DFT results

- HI* on dmbd-precovered Ru(0001) (1.3 dmbd/nm²), 1.59 nm² cell, dmbd: 2,3-dimethylbutadiene: rev-vdW-DF2 shortest interfacial I–Ru bond, adsorbate I to surface Ru 2.72 Å, r(I–H) within the adsorbate 1.77 Å